Computed values

LDA run on Al₅W (space group P6₃22), Lu_W defect, 1 out of 8 finished: mean density of states in a window of roughly ±0.4 eV centred on EF = 0.260 states/eV per atom
r²SCAN run on GeSi₂ (010) surface (space group P2₁/m), 7.8 Å thick hydrogen-passivated film finished: excess energy per unit surface area vs. the bulk and free H₂ molecules = 0.195 J/m2